{"formula": "NbFeAl", "sg": "Amm2", "case": "element: Fe", "xc": "DFT (r2SCAN)", "range of the isomer shifts of ⁵⁷Fe's sites [mm/s]": 0.15, "quadrupole splitting of ⁵⁷Fe [mm/s]": 0.64}